DFT results

Compound  System  Method  Remark  Reaction enthalpy at 298 K [eV]
reaction of WO2Cl2(g) with 5 SiH2I2(g) to give WSi2(s), SiCl2(g), 2 SiO(g) and 10 HI(g)  -  ωB97M(2) with measured sublimation enthalpies and rev-vdW-DF2's formation energy of the solid  the same calculation in ωB97M-V missed its lab check  8.39
reaction Ru(acac)3(g) + 1/3 Si3H8(g) → RuSi(s) + 17/6 CH3CHO(g) + 37/12 C2H4(g) + 19/6 CO(g)  acac: acetylacetonate  ωB97M(2) with measured sublimation enthalpies and rev-vdW-DF2's formation energy of the solid  the same calculation in ωB97M-V missed its lab check  2.90
the reaction Mo(CH2CHCH2)Cp(CO)2(g) + 3 H2(g) → Mo(s) + 4 C2H4(g) + 2 CO(g)  -  ωB97M-V with measured sublimation enthalpies  this method missed its lab check  0.84
the reaction Ru(Me-amd)2(CO)2(g) + 4 HCOOH(g) → Ru(s) + 4 HCN(g) + 10 CO(g) + 11 H2(g)  Me-amd: N,N'-dimethylacetamidinate  CCSD(T) with measured sublimation enthalpies  -  12.19
deposition of MoSi2(s) from MoO2Cl2(g) and 5 SiH2Cl2(g), releasing 3 SiCl2(g), 6 HCl(g) and 2 H2O(g)  -  CCSD(T) with measured sublimation enthalpies and rev-vdW-DF2's formation energy of the solid  -  5.11
the reaction 31 Ni(Me-amd)2(g) + 12 SiH4(g) → Ni31Si12(s) + 62 CH3NC(CH3)NCH2(g) + 55 H2(g)  Me-amd: N,N'-dimethylacetamidinate  ωB97M(2) with measured sublimation enthalpies and rev-vdW-DF2's formation energy of the solid  the same calculation in ωB97M-V missed its lab check  48.08
the reaction Nb(CH3O)5(g) + 2/3 Si3H8(g) → NbSi2(s) + 5 CO(g) + 61/6 H2(g)  -  ωB97M(2) with measured sublimation enthalpies and rev-vdW-DF2's formation energy of the solid  the same calculation in ωB97M-V missed its lab check  5.55
reaction TiBr4(g) + 7/2 [AlCl3]2(g) + 13/2 H2(g) → Al3Ti(s) + 4 AlBrCl2(g) + 13 HCl(g)  -  ωB97M-V with measured sublimation enthalpies and rev-vdW-DF2's formation energy of the solid  this method missed its lab check  16.22
reaction Ni(iPr-dad)2(g) + SiHCl3(g) + H2(g) → NiSi(s) + 2 CH3C(CH2)NH2(g) + 2 CH2CNH(g) + 3 C2H4(g) + 3 HCl(g)  iPr-dad: 1,4-diisopropyl-1,4-diazabutadiene  ωB97M(2) with measured sublimation enthalpies and rev-vdW-DF2's formation energy of the solid  the same calculation in ωB97M-V missed its lab check  7.20
reaction Rh(acac)3(g) + 3/2 CH3CH2OH(g) → Rh(s) + 3 Hacac(g) + 3/2 CH3CHO(g)  Hacac: acetylacetone (enol), acac: acetylacetonate  ωB97M(2) with measured sublimation enthalpies  the same calculation in ωB97M-V missed its lab check  0.47
reaction Ti(N(CH3)2)4(g) + 2 SiH2I2(g) → TiSi2(s) + 4 CH3NCH2(g) + 2 H2(g) + 4 HI(g)  -  ωB97M-V with measured sublimation enthalpies and rev-vdW-DF2's formation energy of the solid  this method missed its lab check  5.89
reaction Ir(acac)3(g) + 5/8 chd(g) → Ir(s) + 9/8 C6H6(g) + 29/8 CH3CHO(g) + 19/8 CH2CO(g)  acac: acetylacetonate, chd: 1,3-cyclohexadiene  ωB97M(2) with measured sublimation enthalpies  the same calculation in ωB97M-V missed its lab check  4.40
reaction 2 Ru(dmbd)(CO)3(g) + 3 SiHCl3(g) → Ru2Si3(s) + 6 C2H2(g) + 6 CO(g) + H2(g) + 9 HCl(g)  dmbd: 2,3-dimethylbutadiene  CCSD(T) with measured sublimation enthalpies and rev-vdW-DF2's formation energy of the solid  -  20.40
the reaction NiCp(NO)(g) + 2 SiH3N(CH3)2(g) → NiSi2(s) + CpH(g) + 2 CH3NCH2(g) + H2(g) + NH3(g) + H2O(g)  -  ωB97M(2) with measured sublimation enthalpies and rev-vdW-DF2's formation energy of the solid  the same calculation in ωB97M-V missed its lab check  -1.26
reaction Ir(acac)(CO)2(g) + Al(C2H5)3(g) → IrAl(s) + CH3C(O)CHCCH2(g) + 3 C2H4(g) + 2 CO(g) + H2(g) + H2O(g)  acac: acetylacetonate  CCSD(T) with measured sublimation enthalpies and rev-vdW-DF2's formation energy of the solid  -  2.89
reaction 5 TaF5(g) + 37/8 Si2Cl6(g) + 111/8 H2(g) → Ta5Si3(s) + 25/4 SiF4(g) + 111/4 HCl(g)  -  ωB97M-V with measured sublimation enthalpies and rev-vdW-DF2's formation energy of the solid  this method missed its lab check  7.68
reaction IrH(PF3)4(g) + SiH3N(CH3)2(g) → IrSi(s) + HN(CH3)2(g) + 4 PF3(g) + 3/2 H2(g)  -  ωB97M-V with measured sublimation enthalpies and rev-vdW-DF2's formation energy of the solid  this method missed its lab check  1.23
reaction 4 Al(CH3)3(g) + 1/2 [ScI3]2(g) → Al3Sc(s) + AlI3(g) + 6 C2H6(g)  -  ωB97M(2) with measured sublimation enthalpies and rev-vdW-DF2's formation energy of the solid  the same calculation in ωB97M-V missed its lab check  -2.62
reaction Co(acac)2(g) + 2 SiH3N(CH3)2(g) → CoSi2(s) + 4 C2H2(g) + 2 HCN(g) + 4 CO(g) + 11 H2(g)  acac: acetylacetonate  ωB97M(2) with measured sublimation enthalpies and rev-vdW-DF2's formation energy of the solid  the same calculation in ωB97M-V missed its lab check  15.39
reaction 3 Ir(C2H4)2Cp(g) + 5 SiH4(g) → Ir3Si5(s) + 3 CpH(g) + 6 C2H4(g) + 17/2 H2(g)  -  ωB97M(2) with measured sublimation enthalpies and rev-vdW-DF2's formation energy of the solid  the same calculation in ωB97M-V missed its lab check  -3.07
the reaction 2 Ni(tmeda)Cl2(g) + SiH4(g) → Ni2Si(s) + 2 tmeda(g) + 4 HCl(g)  tmeda: tetramethylethylenediamine  ωB97M-V with measured sublimation enthalpies and rev-vdW-DF2's formation energy of the solid  this method missed its lab check  0.52
the reaction 2 Rh(CH2CHCH2)3(g) + 9 AlH3(N(CH3)3)(g) → Rh2Al9(s) + 9 N(CH3)3(g) + 9 C2H4(g) + 21/2 H2(g)  -  ωB97M-V with measured sublimation enthalpies and rev-vdW-DF2's formation energy of the solid  this method missed its lab check  -5.15
reaction 2 Ni(EtCp)2(g) + 3 Al(CH3)3(g) → Ni2Al3(s) + 4 cyclo[C(CHCH3)CHCHCHCH](g) + 9/2 C2H4(g) + 13/2 H2(g)  -  ωB97M(2) with measured sublimation enthalpies and rev-vdW-DF2's formation energy of the solid  the same calculation in ωB97M-V missed its lab check  6.54
reaction Ta(CH3)3Cl2(g) + 2 Si3H8(g) → TaSi2(s) + SiCl2(g) + 3 SiH3CH3(g) + 7/2 H2(g)  -  ωB97M(2) with measured sublimation enthalpies and rev-vdW-DF2's formation energy of the solid  the same calculation in ωB97M-V missed its lab check  -2.71
reaction Ti(CH3)Cl3(g) + [AlCl3]2(g) + 7/2 H2(g) → TiAl(s) + Al(CH3)Cl2(g) + 7 HCl(g)  -  ωB97M(2) with measured sublimation enthalpies and rev-vdW-DF2's formation energy of the solid  the same calculation in ωB97M-V missed its lab check  7.42
reaction TiBr4(g) + 3/2 SiH4(g) → TiSi(s) + 1/2 SiBr2(g) + 3/2 H2(g) + 3 HBr(g)  -  ωB97M-V with measured sublimation enthalpies and rev-vdW-DF2's formation energy of the solid  this method missed its lab check  1.85
the reaction 3 Mo(C6H6)2(g) + 1/2 Si2H6(g) → Mo3Si(s) + 6 C6H6(g) + 3/2 H2(g)  -  CCSD(T) with measured sublimation enthalpies and rev-vdW-DF2's formation energy of the solid  -  -6.53